Calculated properties

Formula	Space group	System	Theory	Remark	Result
ZrN	Fm-3m	free-standing 0.66 nm thick (111) film, 5 atomic layers, both faces Zr-terminated, 300 K, current along [10-1]	r2SCAN	not checked against measurements; magnetic here, unlike the bulk, perhaps spuriously	ballistic Landauer conductance per width 4.72 G₀/nm; ballistic electrical conductance divided by cross-section area 0.553 ×10¹⁵ S/m²; Sharvin conductance per unit area relative to the bulk value 0.490; σ/σ_bulk (same constant τ) 0.158; majority-spin ballistic conductance fraction G_maj/(G_maj + G_min) 23 %
MoP	P-6m2	free-standing 3.98 nm thick (0001) film, 25 atomic layers, both faces Mo-terminated, 300 K, current along [11-20]	PBEsol + non-self-consistent spin-orbit coupling on rescaled r2SCAN geometries	not checked against measurements	G_ball/W (ΔEF = -0.2 eV) 30.2 G₀/nm; G_ball/W (ΔEF = -0.1 eV) 31.3 G₀/nm; G_ball/W (ΔEF = +0.1 eV) 29.4 G₀/nm; G_ball/W (ΔEF = +0.2 eV) 28.7 G₀/nm
NiSi₂	Fm-3m	free-standing 1.14 nm thick (110) film, 6 atomic layers, 300 K, current along [1-10]	PBEsol on rescaled r2SCAN geometries	not checked against measurements	G_ball/W (ΔEF = -0.2 eV) 6.20 G₀/nm; G_ball/W (ΔEF = -0.1 eV) 5.81 G₀/nm; G_ball/W (ΔEF = +0.1 eV) 5.82 G₀/nm; G_ball/W (ΔEF = +0.2 eV) 7.16 G₀/nm
Ru	P63/mmc	free-standing 0.64 nm thick (0001) film, 3 atomic layers, with 7.9 N atoms/nm² adsorbed in an ordered layer on the top face, 300 K, current along [11-20]	r2SCAN	not checked against measurements	ballistic Landauer conductance per width 11.2 G₀/nm; ballistic electrical conductance divided by cross-section area 1.36 ×10¹⁵ S/m²; Sharvin conductance per unit area relative to the bulk value 0.930; σ/σ_bulk (same constant τ) 0.531; G_bal/G_bal,clean along the same crystal direction 0.830
AlPt	P2₁3	free-standing 0.84 nm thick (111) film, 12 atomic layers, unlike faces with the top one Pt-terminated and cut 0.87 Å above the next Al layer, 300 K, current along [10-1]	r2SCAN	not checked against measurements	ballistic Landauer conductance per width 3.51 G₀/nm; ballistic electrical conductance divided by cross-section area 0.322 ×10¹⁵ S/m²; Sharvin conductance per unit area relative to the bulk value 1.64; σ/σ_bulk (same constant τ) 0.866
Pt	Fm-3m	free-standing 1.8 nm thick (110) film, 13 atomic layers, 300 K, current along [001]	PBEsol	not checked against measurements	ballistic Landauer conductance per width 38.8 G₀/nm; ballistic electrical conductance divided by cross-section area 1.67 ×10¹⁵ S/m²; Sharvin conductance per unit area relative to the bulk value 0.764; σ/σ_bulk (same constant τ) 0.580
NbAs	I4₁md	free-standing 1.18 nm thick (001) film, 8 atomic layers, unlike faces with the top one Nb-terminated, with 8.3 F atoms/nm² adsorbed in an ordered layer on the top face, 300 K, current along the less conductive in-plane <100> axis	PBEsol on rescaled r2SCAN geometries	not checked against measurements	ballistic Landauer conductance per width 3.77 G₀/nm; ballistic electrical conductance divided by cross-section area 0.250 ×10¹⁵ S/m²; Sharvin conductance per unit area relative to the bulk value 4.60; σ/σ_bulk (same constant τ) 2.75; G_bal/G_bal,clean along the same crystal direction 0.684
AlRu	Pm-3m	free-standing 1.9 nm thick (110) film, 9 atomic layers, with 7.9 H atoms/nm² adsorbed in an ordered layer on the top face, 300 K, current along [001]	RPBE on rescaled r2SCAN geometries	not checked against measurements; a slightly lower magnetic state may exist	ballistic Landauer conductance per width 27.4 G₀/nm; ballistic electrical conductance divided by cross-section area 1.10 ×10¹⁵ S/m²; Sharvin conductance per unit area relative to the bulk value 0.889; σ/σ_bulk (same constant τ) 0.690
Ir	Fm-3m	free-standing 1.11 nm thick (111) film, 5 atomic layers, with 7.8 Cl atoms/nm² adsorbed in an ordered layer on the top face, 300 K, current along [10-1]	RPBE on rescaled r2SCAN geometries	not checked against measurements; the adsorbed atoms are so close that they probably repel and overlap	G_ball/W (ΔEF = -0.2 eV) 20.9 G₀/nm; G_ball/W (ΔEF = -0.1 eV) 21.3 G₀/nm; G_ball/W (ΔEF = +0.1 eV) 20.2 G₀/nm; G_ball/W (ΔEF = +0.2 eV) 20.6 G₀/nm
AlNi	Pm-3m	free-standing 1.21 nm thick (110) film, 6 atomic layers, with 8.6 O atoms/nm² adsorbed in an ordered layer on the top face, 300 K, current along [1-10]	RPBE on rescaled r2SCAN geometries	not checked against measurements	ballistic Landauer conductance per width 7.70 G₀/nm; ballistic electrical conductance divided by cross-section area 0.483 ×10¹⁵ S/m²; Sharvin conductance per unit area relative to the bulk value 0.484; σ/σ_bulk (same constant τ) 0.328; G_bal/G_bal,clean along the same crystal direction 0.554
Cu	Fm-3m	free-standing 0.62 nm thick (111) film, 3 atomic layers, with 9 H atoms/nm² adsorbed in an ordered layer on the top face, 300 K, current along [1-21]	RPBE on rescaled r2SCAN geometries	not checked against measurements	G_ball/W (ΔEF = -0.2 eV) 7.37 G₀/nm; G_ball/W (ΔEF = -0.1 eV) 6.68 G₀/nm; G_ball/W (ΔEF = +0.1 eV) 5.86 G₀/nm; G_ball/W (ΔEF = +0.2 eV) 6.56 G₀/nm
Mo	Im-3m	free-standing 1.1 nm thick (100) film, 7 atomic layers, 300 K, current along [001]	PBEsol + non-self-consistent spin-orbit coupling on rescaled r2SCAN geometries	not checked against measurements; functionals differ widely on its moments	G_ball/W (ΔEF = -0.2 eV) 10.2 G₀/nm; G_ball/W (ΔEF = -0.1 eV) 12.9 G₀/nm; G_ball/W (ΔEF = +0.1 eV) 14.1 G₀/nm; G_ball/W (ΔEF = +0.2 eV) 14.1 G₀/nm
Co	Fm-3m	free-standing 1.8 nm thick (111) film, 9 atomic layers, 300 K, current along [1-21]	r2SCAN on rescaled PBEsol geometries	not checked against measurements; a lower magnetic state may have been missed	G_ball/W (ΔEF = -0.2 eV) 25.6 G₀/nm; G_ball/W (ΔEF = -0.1 eV) 25.5 G₀/nm; G_ball/W (ΔEF = +0.1 eV) 25.5 G₀/nm; G_ball/W (ΔEF = +0.2 eV) 26.4 G₀/nm
Rh	Fm-3m	free-standing 1.1 nm thick (111) film, 5 atomic layers, 300 K, current along [1-21]	r2SCAN	not checked against measurements; magnetic here, unlike the bulk, perhaps spuriously; functionals differ widely on its moments	G_ball/W (ΔEF = -0.2 eV) 25.0 G₀/nm; G_ball/W (ΔEF = -0.1 eV) 24.3 G₀/nm; G_ball/W (ΔEF = +0.1 eV) 25.3 G₀/nm; G_ball/W (ΔEF = +0.2 eV) 24.3 G₀/nm
MoSi₂	I4/mmm	free-standing 1.17 nm thick (001) film, 9 atomic layers, both faces Si-terminated and cut 1.29 Å above the next Mo layer, 300 K, current along [010]	PBEsol on rescaled r2SCAN geometries	not checked against measurements	G_ball/W (ΔEF = -0.2 eV) 7.31 G₀/nm; G_ball/W (ΔEF = -0.1 eV) 3.75 G₀/nm; G_ball/W (ΔEF = +0.1 eV) 5.12 G₀/nm; G_ball/W (ΔEF = +0.2 eV) 6.78 G₀/nm
AlRh	Pm-3m	free-standing 0.45 nm thick (100) film, 3 atomic layers, both faces Al-terminated, 300 K, current along [011]	r2SCAN	not checked against measurements; the relaxation wasn't fully converged; magnetic here, unlike the bulk, perhaps spuriously; functionals differ widely on its moments	ballistic Landauer conductance per width 5.29 G₀/nm; ballistic electrical conductance divided by cross-section area 0.918 ×10¹⁵ S/m²; Sharvin conductance per unit area relative to the bulk value 2.23; σ/σ_bulk (same constant τ) 1.91; majority-spin ballistic conductance fraction G_maj/(G_maj + G_min) 73 %
AlIr	Pm-3m	free-standing 1.06 nm thick (110) film, 5 atomic layers, with 7.9 Cl atoms/nm² adsorbed in an ordered layer on the top face, 300 K, current along [1-10]	PBEsol + non-self-consistent spin-orbit coupling on rescaled r2SCAN geometries	not checked against measurements; the adsorbed atoms are so close that they probably repel and overlap	G_ball/W (ΔEF = -0.2 eV) 4.97 G₀/nm; G_ball/W (ΔEF = -0.1 eV) 5.07 G₀/nm; G_ball/W (ΔEF = +0.1 eV) 4.31 G₀/nm; G_ball/W (ΔEF = +0.2 eV) 3.83 G₀/nm
ScAl₃	Pm-3m	free-standing 3.03 nm thick (110) film, 21 atomic layers, both faces Al-terminated, 300 K, current along [1-10]	PBEsol on rescaled r2SCAN geometries	not checked against measurements	ballistic Landauer conductance per width 18.3 G₀/nm; ballistic electrical conductance divided by cross-section area 0.470 ×10¹⁵ S/m²; Sharvin conductance per unit area relative to the bulk value 0.815; σ/σ_bulk (same constant τ) 0.579
WSi2	I4/mmm	free-standing 0.45 nm thick (110) film, 2 atomic layers, 300 K, current along [1-1-1]	RPBE on rescaled r2SCAN geometries	not checked against measurements	G_ball/W (ΔEF = -0.2 eV) 5.41 G₀/nm; G_ball/W (ΔEF = -0.1 eV) 4.71 G₀/nm; G_ball/W (ΔEF = +0.1 eV) 5.36 G₀/nm; G_ball/W (ΔEF = +0.2 eV) 4.91 G₀/nm
Al	Fm-3m	free-standing 2.99 nm thick (111) film, 13 atomic layers, 300 K, current along [1-21]	RPBE on rescaled r2SCAN geometries	not checked against measurements	G_ball/W (ΔEF = -0.2 eV) 48.6 G₀/nm; G_ball/W (ΔEF = -0.1 eV) 46.3 G₀/nm; G_ball/W (ΔEF = +0.1 eV) 47.8 G₀/nm; G_ball/W (ΔEF = +0.2 eV) 49.9 G₀/nm
WC	P-6m2	free-standing 1.26 nm thick (10-10) film, 10 atomic layers, unlike faces with the top one C-terminated, 300 K, current along [1-210]	PBEsol + non-self-consistent spin-orbit coupling on rescaled r2SCAN geometries	not checked against measurements; functionals differ widely on its moments	ballistic Landauer conductance per width 12.0 G₀/nm; ballistic electrical conductance divided by cross-section area 0.741 ×10¹⁵ S/m²; Sharvin conductance per unit area relative to the bulk value 2.48; σ/σ_bulk (same constant τ) 2.54
CoSi₂	Fm-3m	free-standing 3.07 nm thick (111) film, 30 atomic layers, both faces Si-terminated and cut 0.77 Å above the next Co layer, with 8.2 N atoms/nm² adsorbed in an ordered layer on the top face, 300 K, current along [10-1]	PBEsol on rescaled r2SCAN geometries	not checked against measurements	G_ball/W (ΔEF = -0.2 eV) 30.3 G₀/nm; G_ball/W (ΔEF = -0.1 eV) 29.1 G₀/nm; G_ball/W (ΔEF = +0.1 eV) 25.9 G₀/nm; G_ball/W (ΔEF = +0.2 eV) 24.2 G₀/nm
Os	P63/mmc	free-standing 1.51 nm thick (0001) film, 7 atomic layers, 300 K, current along [1-100]	r2SCAN	not checked against measurements	G_ball/W (ΔEF = -0.2 eV) 25.2 G₀/nm; G_ball/W (ΔEF = -0.1 eV) 25.2 G₀/nm; G_ball/W (ΔEF = +0.1 eV) 26.7 G₀/nm; G_ball/W (ΔEF = +0.2 eV) 26.5 G₀/nm
Al₂Cu	I4/mcm	free-standing 3.96 nm thick (110) film, 37 atomic layers, both faces Al-terminated and cut 1.35 Å above the next Al layer, 300 K, current along [001]	PBEsol on rescaled r2SCAN geometries	not checked against measurements	ballistic Landauer conductance per width 44.2 G₀/nm; ballistic electrical conductance divided by cross-section area 0.864 ×10¹⁵ S/m²; Sharvin conductance per unit area relative to the bulk value 0.756; σ/σ_bulk (same constant τ) 0.637
CoSi	P213	free-standing 0.44 nm thick (100) film, 8 atomic layers, both faces Co/Si-terminated and cut 1.32 Å above the next Co/Si layer, 300 K, current along the more conductive in-plane <100> axis	PBEsol on rescaled r2SCAN geometries	not checked against measurements; functionals differ widely on its moments	ballistic Landauer conductance per width 3.75 G₀/nm; ballistic electrical conductance divided by cross-section area 0.663 ×10¹⁵ S/m²; Sharvin conductance per unit area relative to the bulk value 8.76; σ/σ_bulk (same constant τ) 10.2; majority-spin ballistic conductance fraction G_maj/(G_maj + G_min) 45 %
VSi2	P6222	free-standing 0.42 nm thick (0001) film, 2 atomic layers, 300 K, current along [10-10]	PBEsol on rescaled r2SCAN geometries	not checked against measurements	G_ball/W (ΔEF = -0.2 eV) 2.77 G₀/nm; G_ball/W (ΔEF = -0.1 eV) 2.10 G₀/nm; G_ball/W (ΔEF = +0.1 eV) 2.40 G₀/nm; G_ball/W (ΔEF = +0.2 eV) 2.93 G₀/nm
NbSi2	P6222	free-standing 0.44 nm thick (0001) film, 2 atomic layers, 300 K, current along [10-10]	r2SCAN	not checked against measurements	ballistic Landauer conductance per width 4.42 G₀/nm; ballistic electrical conductance divided by cross-section area 0.779 ×10¹⁵ S/m²; Sharvin conductance per unit area relative to the bulk value 2.26; σ/σ_bulk (same constant τ) 2.97
TiSi₂	Fddd	free-standing 1.7 nm thick (001) film, with a the shortest axis and c the longest, 8 atomic layers, with 5.1 H atoms/nm² adsorbed in an ordered layer on the top face, 300 K, current along [1-10]	RPBE on rescaled r2SCAN geometries	not checked against measurements	ballistic Landauer conductance per width 9.60 G₀/nm; ballistic electrical conductance divided by cross-section area 0.432 ×10¹⁵ S/m²; Sharvin conductance per unit area relative to the bulk value 0.705; σ/σ_bulk (same constant τ) 0.440; G_bal/G_bal,clean along the same crystal direction 0.914
Au	Fm-3m	free-standing 0.62 nm thick (100) film, 3 atomic layers, 300 K, current along [001]	PBEsol on rescaled r2SCAN geometries	not checked against measurements	G_ball/W (ΔEF = -0.2 eV) 7.50 G₀/nm; G_ball/W (ΔEF = -0.1 eV) 7.68 G₀/nm; G_ball/W (ΔEF = +0.1 eV) 7.91 G₀/nm; G_ball/W (ΔEF = +0.2 eV) 8.10 G₀/nm
TaN	P-6m2	free-standing 0.43 nm thick (0001) film, 3 atomic layers, both faces Ta-terminated, 300 K, current along [1-100]	PBEsol on rescaled r2SCAN geometries	not checked against measurements; functionals differ widely on its moments	ballistic Landauer conductance per width 8.23 G₀/nm; ballistic electrical conductance divided by cross-section area 1.48 ×10¹⁵ S/m²; Sharvin conductance per unit area relative to the bulk value 31.9; σ/σ_bulk (same constant τ) 25.7
NiSi	Pnma	free-standing 3.06 nm thick (001) film, 44 atomic layers, both faces Si-terminated and cut 0.59 Å above the next Ni layer, 300 K, current along [100]	RPBE on rescaled r2SCAN geometries	not checked against measurements; a slightly lower magnetic state may exist	G_ball/W (ΔEF = -0.2 eV) 18.9 G₀/nm; G_ball/W (ΔEF = -0.1 eV) 20.3 G₀/nm; G_ball/W (ΔEF = +0.1 eV) 21.8 G₀/nm; G_ball/W (ΔEF = +0.2 eV) 24.4 G₀/nm
RuSi	Pm-3m	free-standing 1.24 nm thick (110) film, 6 atomic layers, 300 K, current along [1-10]	RPBE on rescaled r2SCAN geometries	not checked against measurements	G_ball/W (ΔEF = -0.2 eV) 9.28 G₀/nm; G_ball/W (ΔEF = -0.1 eV) 8.52 G₀/nm; G_ball/W (ΔEF = +0.1 eV) 7.22 G₀/nm; G_ball/W (ΔEF = +0.2 eV) 6.90 G₀/nm